Calculated properties

| Compound | Space group | Case | Functional | Remark | Result | experimental value |
|---|---|---|---|---|---|---|
| calcium stannate | - | (110)-oriented film, film thickness ~12 Å, plane indexed on the ordered lattice, Pb replacing the outermost Ca atoms | HISS | - | calculated smallest direct gap 4.185 eV | - |
| K2HgSnSe4 | I-42m | - | HISS | - | calculated smallest direct gap 2.807 eV | - |
| ZnTe | R-3m | sheet, 2 layers | r2SCAN+D3(BJ) | - | calculated smallest direct gap 1.363 eV | bulk ZnTe (cubic, F-43m): band gap 2.26 eV (300 K) |
| KCaBiI6 | P312, no. 149 | (11-20) surface, 15.8 Å thin film | HSE12s | - | calculated smallest direct gap 2.933 eV | - |
| SnGe4Se4Te | R3m, no. 160 | - | HISS | - | calculated smallest direct gap 0.834 eV | - |
| CdZn2STe2 | P3m1, no. 156 | - | HSE12 | - | calculated smallest direct gap 1.861 eV; hole mass (harmonic mean over directions) 0.280 m_e | - |
| CsHSe | R3m, no. 160 | (11-20) surface, 14.0 Å thin film | GGA-PBEsol | - | calculated smallest direct gap 2.672 eV | - |
| HgGe2S2 | R-3m, no. 166 | - | HSE | - | calculated smallest direct gap 1.028 eV | - |
| Pb3Sn2SeTe4 | Imm2 | (100) surface, 4.5 Å film | r2SCAN+rVV10 | - | calculated smallest direct gap 1.141 eV | - |
| ordered Hf0.5Zr0.5O2 | Pc, no. 7 | (010) surface, 15.1 Å thin film | r²SCAN | - | calculated smallest direct gap 4.009 eV | - |
| lisiguangite (CuPtBiS3) | - | - | HSE | - | calculated smallest direct gap 1.448 eV | - |
| CaFeCoC2 | I-4m2, no. 119 | (100) surface, 6.8 Å thin film | HSE | - | calculated smallest direct gap 0.281 eV | - |
| CuPS | Pnma, no. 62 | (010) surface, 7.1 Å thin film | HSE03 | - | calculated smallest direct gap 0.161 eV | - |
| CsAlSe2 | C2/c, no. 15 | (001) surface, 5.5 Å thin film | HSE | - | calculated smallest direct gap 3.493 eV | - |
| ordered Hg0.5Zn0.5Te | Pna21, no. 33 | - | r2SCAN+rVV10 | - | calculated smallest direct gap 0.638 eV | - |
| Al5P2As2Sb | Cm, no. 8 | (010) surface, 6.0 Å thin film | HSE12s | - | calculated smallest direct gap 0.918 eV | - |
| LiVF6 | C2/m, no. 12 | (100) surface, 11.3 Å thin film | HISS | - | calculated smallest direct gap 5.481 eV | - |
| ScPoBr | Pmmn, no. 59 | - | HSE06+D3 | - | calculated smallest direct gap 1.043 eV | - |
| gallium phosphide | P42/mnm, no. 136 | (001) surface, 3.8 Å thin film | HSE | - | calculated smallest direct gap 3.074 eV | bulk GaP (sphalerite, F-43m): smallest direct gap 2.9 eV |
| RbSbF3Br | P-1, no. 2 | (010) surface, 20.4 Å thin film | r2SCAN+D4 | - | calculated smallest direct gap 4.294 eV | - |
| ordered MoSe0.5Te1.5 | P2/m, no. 10 | - | HSE | - | calculated smallest direct gap 1.316 eV; hole mass (harmonic mean over directions) 1.745 m_e | - |
| BiAsSe3 | R3m | sheet, 3 layers | HSE | - | calculated smallest direct gap 0.863 eV | - |
| SrAgBi | R-3m | (11-20) surface, 10.0 Å film | HSE | doubtful | calculated smallest direct gap 0.291 eV | - |
| RbCl2 | I4/mmm, no. 139 | (100) surface, 6.7 Å thin film | GGA-PBEsol | - | calculated smallest direct gap 1.105 eV | - |
| UBi2O6 | P-3m1, no. 164 | (10-11) surface, 9.5 Å thin film | GGA-PBEsol | - | calculated smallest direct gap 1.527 eV | - |
| HfSnPtSe6 | R3 | - | rVV10 | - | calculated smallest direct gap 0.661 eV | - |
| CaPtH4 | Immm, no. 71 | - | HSE | - | calculated smallest direct gap 2.537 eV | - |
| FrYO2 | P63/mmc | (11-20) surface, 5.3 Å film | HSE | - | calculated smallest direct gap 2.329 eV | - |
| HfNAt | Pmmn, no. 59 | - | sX-LDA | - | calculated smallest direct gap 1.525 eV | - |
| HfFeIrGa | F-43m, no. 216 | - | HSE03 | - | calculated smallest direct gap 0.960 eV | - |
| Mg2SeI2 | P-3m1 | - | SCAN+rVV10 | - | calculated smallest direct gap 3.555 eV | - |
| HfZr3Se8 | R-3m | sheet, 3 layers | rev-vdW-DF2 | - | calculated smallest direct gap 0.337 eV | - |